Computed values

Task: estimate the rev-vdW-DF2//r²SCAN+rVV10 result for the etch step (*C)2(*CH)CH + O(g) → (*C)2(*CH)C• + OH(g) (O• taking H) on H-saturated diamond(100)-(2×1) dimer rows, one H per dimer atom (1.01 nm² cell) (remark: not checked against measurements; other bonds change too).
Answer: reaction energy (from the separated reactants to the separated products) -0.10 eV, reaction energy (from the separated reactants to the adsorbed products, before desorption) -1.30 eV and desorption energy of the gaseous product 1.20 eV

Q: What does HSE06 ΔSCF on r²SCAN geometries give for the O atom (of those within 4 Å) whose 1s level changes most at an O vacancy holding two H (charge 0) in amorphous indium-zinc oxide (2:1 In:Zn) (remark: not checked against measurements; a learned potential made the glass; some sites aren't minima in HSE06; some sites include a lasting rearrangement of the glass)?
A: The core-level O 1s binding-energy shift (relative to its element's mean in the defect-free film, mean over 8 sites) is -0.28 eV, the core-level O 1s binding-energy shift (relative to its element's mean in the defect-free film, lowest of 8 sites) is -0.87 eV, the core-level O 1s binding-energy shift (relative to its element's mean in the defect-free film, highest of 8 sites) is 0.36 eV and the scatter (1σ) of the core-level O 1s binding-energy shift (over 8 sites) is 0.40 eV.

Task: estimate the PBEsol ΔSCF on r²SCAN+rVV10 geometries result for a Cl atom (in Cl3HOTa; bonded to Ta; Cl-Ta 2.38 Å; one of 2 alike) of the adsorbed product of the step O-TaCl4* + H2O → O-TaCl3(OH)* + HCl (earlier: TaCl5 binds at O-H and loses Cl as HCl) on α-cristobalite SiO2 (101) with silanol number αOH = 4.9 nm⁻² (single silanols) (coverage 0.61 per nm²) (remark: not checked against measurements; the product may have lower forms).
Answer: core-level Cl 2p3/2 binding-energy shift (relative to Cl bonded to Ta in gaseous TaCl5, a mean over 5 such atoms) -1.20 eV

Task: estimate the DFT-LDA result for polar orthorhombic (Pca21) HfO2 with La on 6.25% of the cation sites and Ta on 6.25% of the cation sites ((001) film at -2% biaxial strain, one quasi-random Hf28La2Ta2O64 cell, uniform polarization reversal through the tetragonal structure) (remark: the same calculation in r2SCAN+rVV10 missed its lab check; real films switch at far lower fields).
Answer: intrinsic coercive field from the path's steepest slope (forward) 14.5 MV/cm and intrinsic coercive field from the path's steepest slope (backward) 14.1 MV/cm

Task: estimate the PBEsol on r²SCAN geometries result for Rh on Ir's site in IrO2 (space group P42/mnm) (remark: not checked against measurements).
Answer: solution energy (against bulk Rh and bulk Ir) -0.21 eV

Task: estimate the PBEsol ΔSCF on r²SCAN geometries result for a Sn-for-Hf substitution complexed with an interstitial N atom in m-HfO2 (charge +1, atom: Sn with 7 O at 2.02 to 2.38 Å, part of the defect) (remark: such values missed their lab check, which had only other elements).
Answer: core-level Sn 3d binding-energy shift (relative to Sn on Hf's site at charge 0) 0.41 eV

Task: estimate the PBEsol at r²SCAN's lattice result for Si on Zr's site next to a vacancy of O in monoclinic ZrO2 (space group P21/c) (charge +2, at a 4-fold site of O and a 3-fold site of O, C1 symmetry).
Answer: mean distance from Si to 4 O neighbours (for the defect's Si) 1.693 Å

Q: What does PBEsol on HSE06 geometries give for a N-for-O substitution complexed with a P-for-Si substitution in zircon (ZrSiO4) (charge +1, spin 1/2, about Cs symmetry, nucleus: Zr with 7 O at 2.12 to 2.42 Å and 1 N at 2.33 Å, 2.33 Å from the atom with the most spin)?
A: The quadrupole coupling eQVzz/h of ⁹¹Zr is -32.1 MHz and the net spin on the atom (in its Voronoi cell) is -0.011 electrons.